[r2SCAN-D4//ωB97X-D3(BJ)] gas-phase ion-pair formation e⁻ + MgCp(NHtBu) → Mg(NHtBu)⁺ (rearranged) + Cp⁻ + e⁻ (remark: not checked against measurements): thermochemical reaction threshold ΔE(0 K) = 8.39 eV